DFT results

Formula	System	Functional	Remark	Base-10 logarithm of the reaction probability per incident gas molecule at 300 °C, if not blocked by the layer
the reaction Ir(MeCp)(cod)* → Ir(cyclo[C(CH2)CHCHCHCH])(cod)* + H* on Ir(211) precovered with 7.7 O per nm²	1.82 nm² cell, cod: 1,5-cyclooctadiene	harmonic transition-state theory on optB88-vdW//rev-vdW-DF2	the same calculation in rev-vdW-DF2 missed its lab check on clean surfaces' barriers; may be too fast, as any rise to the separated fragments isn't counted	0.0
SiH3N(CH3)2_ad → N(CH3)2_ad + SiH3_ad on Br-precovered NbSi2(10-12) (Si-term., 6.5 Br_ad/nm²)	in-plane cell area 1.53 nm²	harmonic transition-state theory on RPBE//rev-vdW-DF2	the surface itself rearranges; may be too fast, as any rise to the separated fragments isn't counted	-33.9
the reaction Rh(CH2CHCHCH2)(Cp)* → Rh(CH2CHCCH2)(Cp)* + H* on Rh(111) precovered with 10.2 O per nm²	1.57 nm² cell	harmonic transition-state theory on optB88-vdW//rev-vdW-DF2	the same calculation in rev-vdW-DF2 missed its lab check on clean surfaces' barriers; any barrier to entering the layer is left out; may be too fast, as any rise to the separated fragments isn't counted	-0.1
Al(CH3)2Cl* → Al(CH3)Cl* + CH3* over Al3Sc(111) terminated by Al and Sc, cyclopentadienyl precoverage 3.0 nm⁻²	in-plane cell area 2.03 nm²	harmonic transition-state theory on r2SCAN+rVV10//rev-vdW-DF2	the same calculation in rev-vdW-DF2 missed its lab check on clean surfaces' barriers; the surface itself rearranges; may include a further rebuilding of the surface; any barrier to entering the layer is left out; may be too fast, as any rise to the separated fragments isn't counted	-6.1